Task: estimate the r²SCAN result for the O atom (of those within 4 Å) whose 1s level changes most at an O vacancy holding one H (charge -1; with two electrons trapped on metals) in amorphous In-Ga-Zn oxide (In:Ga:Zn = 1:3:2) (remark: such values missed their lab check; a learned potential made the glass; some sites may ionize in a larger cell; some sites aren't minima in HSE06; some sites include a lasting rearrangement of the glass; most sites are probably less stable than at charge +1).
Answer: ¹⁷O NMR quadrupolar coupling magnitude abs(C_Q), averaged over 26 sites 4.19 MHz, minimum absolute nuclear quadrupole coupling constant C_Q of oxygen-17 among 26 sites 2.04 MHz, maximum magnitude of the ¹⁷O quadrupolar coupling constant C_Q over 26 sites 6.31 MHz, variability (1 SD) in the magnitude of the ¹⁷O QCC (C_Q) across 26 sites 1.14 MHz, ¹⁷O C_Q magnitude (mean of the 7 sites with 2 Ga and 1 Zn neighbors) 4.87 MHz and ¹⁷O C_Q magnitude (mean of the 3 sites with 1 Ga and 2 Zn neighbors) 5.14 MHz

Q: What does r²SCAN give for the O atom (of those within 4 Å) whose 1s level changes most at an O vacancy holding one H (charge -1; with two electrons trapped on metals) in amorphous Ga-Zn oxide (Ga:Zn = 2:1) (remark: such values missed their lab check; a learned potential made the glass; some sites may ionize in a larger cell; some sites include a lasting rearrangement of the glass)?
A: The average absolute quadrupolar coupling constant C_Q of O-17, 7 sites bonded to 3 Ga is 5.24 MHz and the ¹⁷O C_Q magnitude (mean of the 4 sites with 1 Ga and 2 Zn neighbors) is 4.47 MHz.

Task: estimate the LAK on r²SCAN geometries result for the O atom (of those within 4 Å) whose 1s level changes most at an O vacancy holding one H (charge -1; with two electrons trapped on metals) in low-density amorphous InGaZnO4 (4.75 g/cm³) (remark: such values missed their lab check; a learned potential made the glass; most sites may ionize in a larger cell; some sites aren't minima in HSE06; some sites include a lasting rearrangement of the glass; most sites are probably less stable than at charge +1).
Answer: ¹⁷O NMR quadrupolar coupling magnitude abs(C_Q), averaged over 26 sites 3.88 MHz, minimum absolute nuclear quadrupole coupling constant C_Q of oxygen-17 among 26 sites 1.40 MHz, maximum magnitude of the ¹⁷O quadrupolar coupling constant C_Q over 26 sites 6.06 MHz, variability (1 SD) in the magnitude of the ¹⁷O QCC (C_Q) across 26 sites 1.26 MHz and ¹⁷O C_Q magnitude (mean of the 3 sites with 2 In and 1 Ga neighbors) 4.50 MHz

Q: What does r²SCAN give for a hydroxyl's O at interstitial H (charge +1) in Ga-Zn-O in the amorphous phase (Ga:Zn at. ratio 1:1) (remark: such values missed their lab check; a learned potential made the glass; some sites include a lasting rearrangement of the glass)?
A: The ¹⁷O C_Q magnitude (mean of the 9 sites with 1 Ga and 2 Zn neighbors) is 4.79 MHz and the average absolute quadrupolar coupling constant C_Q of O-17, 5 sites bonded to 3 Zn is 5.70 MHz.